Calculated properties

crystal & symmetry & case & method & result \\
\hline
Ag2Si3 & P63/mmc & on the lattice of Ag2Ge3 & optB88-vdW & DOS within ~0.2 eV of E$_F$ 0.399 states/eV per atom \\
C1 N2 Ti3 Zr3 & P31m & - & PBEsol & DOS within ~0.2 eV of E$_F$ 1.050 states/eV per atom; electron spin polarization in an energy window around E$_F$ 4.68 %; largest single-site spin moment (m$_{max}$) 0.056 μB \\